Simulation summary

## baddeleyite (ZrO2), complex formed by an interstitial H atom and the O self-interstitial, charge -1, C1 symmetry, local vibrational mode: the highest of 3, mainly a stretch of O-H
RPBE at r²SCAN's lattice results
ν_harm: 3547 cm^-1

## isolated neutral H–F atom pair, lowest-lying state found, measured from the free-atom dissociation limit
scalar-relativistic ωB97M-V results
remark: not checked against measurements
interaction energy ΔE_int at 0.25 Å: 150.3 eV
interaction energy ΔE_int at 0.3 Å: 95.07 eV
interaction energy ΔE_int at 0.35 Å: 60.27 eV
interaction energy ΔE_int at 0.4 Å: 37.71 eV
interaction energy ΔE_int at 0.45 Å: 22.80 eV
interaction energy ΔE_int at 0.5 Å: 12.83 eV

## Pd13Ga5 (C2/m), crystal structure from r²SCAN, cell edges b, c, a in order of increasing length
LAK + Boltzmann transport with a constant mean free path results
remark: the same calculation in r2SCAN missed its lab check
ordinary RH at 295 K (low-field limit, directional average, negative if electron-like): -1.53 ×10⁻¹⁰ m³/C

## (111) surface of iridium with 25% of its fcc hollows occupied by oxygen in a 2×2 superstructure, Si atom (in H4NSi3; bonded to 2 H and N, and to 2 Ir of the surface) of reacted trisilylamine (split into H4NSi3 (on Ir and O) and 5 × H (on Ir)), adsorbate coverage of 0.98 per nm²
PBEsol ΔSCF on r²SCAN+rVV10 geometries results
remark: not checked against measurements; other products may be lower
Si 2p3/2 binding energy shift relative to Si bonded to 3 H and N in gas-phase SiH3(NSi2H6), with the work function of the adsorbate-free surface added: -1.30 eV